Calculated properties

compound & space group & system & theory & result & observed \\
\hline
AgRa$_{2}$O$_{3}$ & C2/m, #12 & - & r²SCAN & total magnetic moment per atom 0.0 μ_B/atom & - \\
Ca(N$_{3}$)$_{2}$ & Ccce, #68 & - & r2SCAN, of the electrons alone, at long wavelengths & real part of the refractive index 1.700; linear birefringence 0.461 & - \\
Li$_{2}$ThSb$_{2}$ & P-3m1, #164 & temperature: 600, carriers: holes, doping: 19 & strained cells' stresses (r2SCAN+rVV10) & longitudinal modulus M passed to AMSET 81 GPa & - \\
MgPoF$_{6}$ & R-3, #148 & - & GGA-PBEsol & V/N 16 Å3/atom & - \\
Mo$_{2}$Al$_{3}$B$_{10}$ & P6/mmm, #191 & - & GGA-PBEsol & total magnetic moment per atom 0.0 μ_B/atom & - \\
SrI$_{2}$ & Pnma, #62 & - & r2SCAN+rVV10 & ΔH$_{f}$ -1.9 eV atom⁻¹ & SrI2 (SrI2 type): formation enthalpy -561 kJ/mol \\
NaBrF$_{4}$ & I4/mcm, #140 & - & r2SCAN+rVV10 & V/N 14 Å3/atom & - \\
LiInBr$_{4}$ & I-4, #82 & - & r2SCAN+rVV10 & ρ$_{calc}$ 3.92 g/cm3; signed distance to the hull of all other phases (positive above) 45 meV/atom; atomization energy per atom 2.90 eV atom⁻¹ & - \\
NdIr$_{4}$B$_{4}$ & P4$_{2}$/n, #86 & - & r2SCAN+rVV10, from the Fermi surface & ⟨ω$_{p}$⟩ 2.48 eV & - \\
ReCoB & Pnma & wavelength: 450, thickness: 10 & GGA-PBEsol & minimum ħω_p over polarizations 2.16 eV; reflectance at 450 nm 56 %; plasmonic quality factor −ε$_{1}$/ε$_{2}$ at 450 nm 0.05; L* value 83; a* value 1; b* 6 & - \\
LuMg2SbO6 & R3 & - & HSE & total magnetic moment per atom 0.0 μ_B/atom & - \\
KAuF2 & I4/mcm & - & G0W0@r2SCAN (with r2SCAN's spin-orbit coupling added) & theoretical lowest direct G₀W₀ quasiparticle gap including SOC 3.97 eV; theoretical difference between the direct and fundamental band gaps (G0W0+SOC) 0.84 eV & - \\
cinnabar (HgS) & - & - & r²SCAN & m*$_{DOS}$,h 4.871 m0; splitting between the top two valence bands at the VBM 0.10 eV & - \\
AgBa$_{2}$PF$_{2}$ & P6$_{3}$/mmc, #194 & - & BEEF-vdW & ρ$_{calc}$ 5.19 g/cm3 & - \\
Mn$_{3}$CuAu & P4/nmm, #129 & - & r²SCAN & maximum local magnetic moment 3.94 Bohr magnetons; magnetization 0.00 T; spin polarization ratio at the Fermi energy (absolute value) 0.0 %; energy of the lowest non-ferromagnetic order relative to the ferromagnetic state -321 meV per magnetic atom & - \\
KAg & Fm-3m, #225 & - & r²SCAN & m$_{e}$* 0.30 m0 & - \\